Computed values

- Tl4In4I3ClBr4 in I4mm: PBE0@PBE calculated electronic band gap 2.81 eV
- CdZn5S6 in P3m1, neutral vacant sulfur site (site 3 of 6), supercell size: 36 atoms: PBE average outward displacement of the defect's nearest neighbors -0.113 Å, displacement d_max of the most displaced host atom 0.801 Å
- ε-elemental iron: PBEsol (remark: doubtful) electronic density of states near the Fermi level (within about 0.2 eV) 1.273 states/eV per atom, average electron speed at the Fermi level 3.596 10⁵ m/s
- B1 aluminium arsenide, (001) facet, 5.2 Å thin film: r2SCAN avg. NN distance rNN 2.513 Å, slab thickness d between the centres of the outermost atoms 3.114 Å, closest atom–atom distance 2.513 Å
- ZnSiO3 (zinc metasilicate) in C2/m, neutral vacant silicon site, supercell size: 30 atoms: PBE largest atomic spin magnetic moment 0.496 Bohr magnetons
- tetrarooseveltite (bismuth(III) arsenate), (001) facet, 8.9 Å thin film: RPBE E_vac − E_CBM 4.62 eV
- Cd3ZnS2Se2 in P3m1, silver-on-zinc substitution, 1 of 4 replaced: PET-OMat-S (machine-learned potential) substitution energy E_sub 1.25 eV
- ZnO (zinc(II) oxide), (10-10) facet, 5.7 Å thin film: HSE06@PBE calculated minimum direct energy gap 2.948 eV; vs expt.: bulk ZnO (wurtzite, P63mc): band gap 3.37 eV (bulk)
- Tl (thallium metal) in P63/mmc, (0001) facet, 11.1 Å thin film: PBE electronic density of states near the Fermi level (within about 0.2 eV) 0.467 states/eV per atom
- Ga2Al2NAs2P in Cm: GFN1-xTB (tight binding) V/N 19.4 Å3/atom
- PbAs2O6 in P-31m: PBEsol V/N 12.8 Å3/atom
- Mg2SSe in R3m, chlorine-on-selenium substitution (site 1 of 2), 1 of 8 replaced: r²SCAN+rVV10 (remark: doubtful: it includes the strain energy of another functional's geometry) substitution energy E_sub 1.62 eV
- monoclinic cobalt monogermanide, (100) facet, 17.1 Å thin film: PBEsol surface energy per unit area 2.02 J m⁻²
- BiSbSeTe2 in Pm: PBE+D3(BJ) (remark: doubtful: the gap is so narrow that the bands may be crossed or inverted) calculated electronic band gap 0.12 eV
- K5Sr2As3 in I4/mmm: PET-OMat-S+D3(BJ) (machine-learned potential) bulk elastic modulus 20 GPa
- Ag5CuSn2 in Pmm2, neutral vacant silver site (site 2 of 3), supercell size: 32 atoms: PBE average outward displacement of the defect's nearest neighbors -0.050 Å, displacement d_max of the most displaced host atom 0.146 Å